First-principles data

When monoclinic Cu$_3$GaAl$_2$Se$_6$(111) (C2) (3 Cu termination above 3 Se, 3 Cu, 3 Se and 3 Al and, on the other side, 3 Se termination above Ga$_2$Al, 3 Se and 3 Al) is calculated with r²SCAN, the mean surface energy is 0.46 J/m² and the mean tensile surface stress averaged over directions is 0.1 N/m.